Computed values

Task: estimate the DFT-r2SCAN result for hexagonal InPdZr (#189).
Answer: absorption of a small sphere in water (400 to 700 nm) 13 μm²/μm³ and absorption of a small sphere in water (700 to 1350 nm) 3.5 μm²/μm³

Q: What does DFT-r2SCAN give for orthorhombic Sn3Ga4Au4 (#71)?
A: The absorption of a small sphere in water (400 to 700 nm) is 7.3 μm²/μm³ and the absorption of a small sphere in water (700 to 1350 nm) is 1.9 μm²/μm³.